Calculated properties

When B-doped InGaZnO4 (R3m, 25% of Zn sites substituted, 3.1×10²¹ cm⁻³) (crystal with Ga and Zn in separate layers, periodic array of neutral dopants, at the undoped r2SCAN lattice, site symmetry m, no spin-orbit coupling) is calculated with LAK on r2SCAN geometries (remark: not checked against measurements; the host is distorted throughout the cell; another form is close in energy, and other methods may prefer it), the Fermi level above the conduction band edge (undoped host with as many electrons in rigid bands) is 1.952 eV and the density of states at the Fermi level (undoped host with as many electrons in rigid bands) is 3.4e+21 per eV per cm³. When the gas-phase dissociation La(NH2)(NEtMe)2 → La(NEtMe)2 + NH2 is calculated with r2SCAN-D4//ωB97X-D3(BJ) (remark: not checked against measurements), the bond dissociation energy at 0 K is 3.83 eV. We ran PBE0-D3(BJ)//ωB97X-D3(BJ) on the gas-phase protolysis Pt(CH3)3Cp + HBr → Pt(CH3)3Br + CpH (remark: the same calculation in ωB97M-V missed its lab check on transition metals' reaction enthalpies) and found that its reaction enthalpy at 298 K is 18.9 kJ/mol. We ran r2SCAN+rVV10 on rev-vdW-DF2 geometries on an ordered monolayer of the carboxylic acid C12H25NO2 (R-COOH → RCOO* + ½ H2, R = 11-aminoundecyl) on Au(111) (clean surface) (3.92 molecules per nm², 2 per cell) (remark: not checked against measurements; without the herringbone reconstruction) and found that its reaction energy per molecule (from the uncoated surface and the gas, negative if favourable) is -0.83 eV and its work function of the uncoated surface is 5.30 eV. We ran LAK on r2SCAN geometries on crystalline InGaZnO4 (R3m) containing 4.9×10²⁰ cm⁻³ of substitutional Sn on 4% of the Zn positions (crystal with Ga and Zn in separate layers, periodic array of neutral dopants, at the undoped r2SCAN lattice, no spin-orbit coupling) (remark: the same calculation in HSE06 missed its lab check) and found that its Fermi level above the valence band edge is 2.950 eV and its rise of the absorption edge is 0.983 eV. We ran harmonic transition-state theory on rev-vdW-DF2 on the dissociation of adsorbed CH3CH(CH3)OH into adsorbed CH3CH(CH3)O and H on Cl-precovered Rh(111) (6.0 Cl atoms per nm²) (1.01 nm² cell) (remark: this method missed its lab check on clean surfaces' barriers; any barrier to entering the layer is left out; may be too fast, as any rise to the separated fragments isn't counted) and found that its log10 of the reaction probability per collision from the gas (300 °C, if the layer doesn't block it) is -5.4. When the band of the O-H stretch of OH bonded to Ga and Mo (one mode per cell) at the reacting site before the step O-H* + O-MoO2Cl* → (O)2MoO2* + HCl (earlier: MoO2Cl2 binds at O-H and loses Cl as HCl) on amorphous InGaZnO4 surface with 6.9 OH groups per nm² (1.2 nm² cell) is calculated with PBEsol (remark: not checked against measurements; one small patch, and a learned potential made the glass; rough, from few k-points), the infrared intensity (per cell, summed over both in-plane directions) is 16 km/mol. When γ-InSe (R3m) with Cl on 3.12% of the Se sites (5.3×10²⁰ cm⁻³) (bulk layered crystal, periodic array of neutral dopants, site beside 3 In (in its layer's upper half, along z), at the undoped r2SCAN+rVV10 lattice, no spin-orbit coupling) is calculated with LAK on r2SCAN+rVV10 geometries (remark: not checked against measurements), the shift of the valence band edge on doping (aligned at the host's cores) is -0.055 eV, the spectral weight kept by the valence band edge is 97 %, the share of the valence band edge on Cl is 0.5 %, the shift of the conduction band edge on doping (aligned at the host's cores) is -0.098 eV, the spectral weight kept by the conduction band edge is 96 % and the share of the conduction band edge on Cl is 1.7 %. When the etch step (*Ge)(*GeH)2GeF + HF(g) + NH3(g) → (*GeH)2GeF2 + *GeH + NH3(g) (HF breaking the Ge-Ge back bond, with NH3 as the proton's relay) on H-covered Ge(110) with one adatom bound to each topmost Ge (1.36 nm² cell) is calculated with rev-vdW-DF2//r2SCAN+rVV10 (remark: r2SCAN+rVV10 missed its lab check on barriers; a higher saddle may lie on the way; a lower path may exist; the saddle covers only a later part of the step; the saddle covers only part of the step), the reverse barrier (from the adsorbed products) is 0.83 eV. When SiO2 (P41212) (α-cristobalite structure, in tension along [110], other stresses relaxed) is calculated with r2SCAN (remark: the structure may change to another form before the highest stress; past the first instability in r2SCAN), the true tensile stress (at 22.5% tensile strain) is 20.2 GPa, the true tensile stress (at 25% tensile strain) is 24.0 GPa, the true tensile stress (at 27.5% tensile strain) is 28.1 GPa, the true tensile stress (at 30% tensile strain) is 32.2 GPa, the true tensile stress (at 32.5% tensile strain) is 36.5 GPa and the true tensile stress (at 35% tensile strain) is 40.8 GPa. We ran DD-PBE0 on HSE06 geometries on a fluorine–boron defect pair (F(O)–B(Mg)) in rocksalt MgO (charge -1, spin 1/2, about Cs symmetry, nucleus: Mg with 5 O at 2.02 to 2.42 Å and 1 B at 2.25 Å, 2.25 Å from the atom with the most spin) and found that its quadrupole coupling eQVzz/h of ²⁵Mg is -11.6 MHz and its net spin on the atom (in its Voronoi cell) is 0.083 electrons. When a gallium–gallium defect pair (Ga(Si)–Ga(Si)) in 4H-CSi (4H polytype, charge -1, spin 1/2, on the hexagonal site of Si and the hexagonal site of Si, about Cs symmetry, nucleus: C with 4 Si at 1.87 to 1.89 Å, 2.99 Å from the atom with the most spin, mean of 2 alike) is calculated with r2SCAN on HSE06 geometries, the net spin on the atom (in its Voronoi cell) is 0.027 electrons. We ran LAK on r2SCAN geometries on an In atom (bonded to 5 O; 3.44 Å from the defect) at an O vacancy with one H 3.7 Å away (charge -1; as H on metal; the missing O was bonded to 4 In; the metals nearest to the vacant site are Ga at 1.7 Å, In at 1.7 Å, In at 1.8 Å, In at 3.2 Å and Zn at 3.6 Å) in non-crystalline In–Ga–Zn oxide with [In]:[Ga]:[Zn] = 4:1:1 (remark: such values missed their lab check, which had only other elements; a learned potential made the glass; it may ionize in a larger cell; metals trap two of the electrons, and in HSE06 such forms are almost never as stable as charge +1) and found that its quadrupole coupling C_Q of ¹¹⁵In is 168 MHz. We ran r2SCAN+rVV10 on the reaction O-H* + AlHMe2 → O-AlMe2* + H2 (first ligand exchange) on hydroxylated monoclinic HfO2 (-111) with terminal and bridging OH densities of 2.3 and 2.3 nm⁻² respectively (1.31 nm² cell) (remark: this method missed its lab check on barriers) and found that its activation barrier (from the adsorbed state) is 0.89 eV, its transition-state energy (relative to the separated reactants) is -1.88 eV and its reverse barrier (from the adsorbed products) is 1.37 eV. We ran HSE06 on lithium incorporated on the aluminum sublattice in α-Al2O3 (R-3c) (net spin 1 μB at charge -1 and 0 μB at charge -2) and found that its mass-weighted displacement ΔQ between the charge states (-1/-2) is 1.51 amu^½ Å and its largest displacement of an atom between the charge states (-1/-2) is 0.16 Å. We ran r2SCAN on dangling bond on a germanium atom with two Ge and one O nearest neighbors, in the vicinity of the HfO2/Ge(001) interface (0.4 Å into the Ge from interface 2, the lower (001) face of Ge against HfO2, total charge 0, reaction: Ge-H + H′2 → Ge-H′ + HH′) (remark: one path at one site in one model; an end point may not be fully relaxed; the path dips below its start; not checked against measurements) and found that its energy of the initial state relative to the neutral passivated site alone and H2 in the gas is 0.55 eV.